DFT results

Crystal; Symmetry; System; Theory; Remark; Result
tetragonal Co5 Mn2 Ni1; I4/mmm, no. 139; vanadium on the manganese site, 1 of 8 replaced; r2SCAN meta-GGA; doubtful; "lattice constant a 4.979 Å; c-axis length 7.406 Å; mean dopant–neighbour distance over the 12 closest atoms 2.517 Å; lattice volume change on a per-atom basis -0.798 %"
tetragonal Nb1 Pt2 Zr5; P4̄m2, no. 115; -; PET-OMAD-S (machine-learned potential); -; "G_VRH 57.21 GPa; polycrystalline Young's modulus (Hill) 151.1 GPa; highest Γ-point phonon frequency of the simulation cell 246.3 cm⁻¹; energy relative to the composition-weighted average of Nb₃Pt and Zr₃Pt in their Pm3̄n forms 4.679 meV atom⁻¹; Poisson's ratio νH in the Hill approximation 0.321; polycrystalline longitudinal sound velocity 4.590 km s⁻¹"
orthorhombic Cu1 Ni1 Sc1; Cmcm, no. 63; (100) slab, 7.9-Å-thick slab; r2SCAN+rVV10; -; work function Φ 4.10 eV
orthorhombic Cu5 Ge1 Pt2; Pbam, no. 55; (100) slab, 13.1-Å-thick slab; HSEsol; -; theoretical electronic band gap 0.00 eV